When a surface Ta atom (bonded to 5 N, and to F of the adsorbate; 0.5 Å below the adsorbate-free surface's top heavy atom) beside reacted CF3 (split into CF2 (on Ta) and F (on Ta)) on clean (100) facet of the cubic polymorph of TaN (distorted structure) (adsorbate coverage of 0.65 per nm²) is calculated with r²SCAN+rVV10 (remark: the thin slab distorts; the surface is metastable, as it has a lower form; other products may be lower), the shortest bond length Ta-N is 2.16 Å, the longest bond length Ta-N is 2.29 Å and the bond length Ta-F (to the adsorbate) is 1.91 Å.